Calculated properties

When YCu3P2 (P-3m1) is calculated with rMGGAC, the density of states within about 0.4 eV of the Fermi energy is 0.076 states/eV per atom.
When Cs2LiSb (Cmcm) is calculated with r2SCANh, the computed E_gap is 1.72 eV.
We ran optB88-vdW on the point defect H_N in Al6C3N2 (R-3m) (on 1 of 8 sublattice sites) and found that its computed largest Eg near the Fermi energy is 0.531 eV and its computed HOMO-LUMO gap is 0.531 eV.
We ran r2SCAN on the (11-20) surface of Co2Ag2Cu (R3m) (8.0 Å film) and found that its density of states within about 0.2 eV of the Fermi energy is 0.472 states/eV per atom and its largest local magnetic moment (spin contribution) is 2.067 Bohr magnetons.
We ran r2SCAN on a 2D sheet of Sn2PtS6 and found that its ionization energy is 6.66 eV.
When the (110) surface of Ti2Ga3 (P4/m) (13.2 Å film) is calculated with BEEF-vdW, the WF is 3.93 eV.
When the (110) surface plane of L10 NiFe (P4/mmm) (slab thickness = 3.5 Å) is calculated with r2SCAN+rVV10, the density of states within about 0.2 eV of the Fermi energy is 0.899 states/eV per atom, the spin polarisation in the vicinity of the Fermi level is -73.97 % and the largest local magnetic moment (spin contribution) is 3.127 Bohr magnetons.
We ran PBEsol on InGa3Al2As6 (Pm) and found that its computed largest Eg near the Fermi energy is 0.454 eV and its computed HOMO-LUMO gap is 0.454 eV.
We ran r2SCAN on the (11-20) surface plane of LaYBi2 (R-3m) (slab thickness = 6.8 Å) and found that its γ_surf is 1.03 J m⁻².
When the neutral point defect Y_La (site 3 of 3) in La7YCo3 (P3) (pure-element reservoirs, 33-atom supercell) is calculated with r2SCAN, the ΔEf is 0.07 eV.
We ran HISS+SOC on the (100) surface plane of Hg5S3Se2 (C2) (slab thickness = 4.7 Å) and found that its conduction band minimum below the vacuum level is 3.42 eV.
We ran r2SCAN on the point defect Al_Cd (next to 1 S and 3 Te) in MgCdSTe (R3m) (on 1 of 8 sublattice sites) and found that its length of lattice vector a is 4.339 Å, its c lattice constant is 42.55 Å, its average nearest-neighbor distance at the 4-coordinate dopant site is 2.542 Å and its atomic volume change ΔΩ/Ω0 is -0.273 %.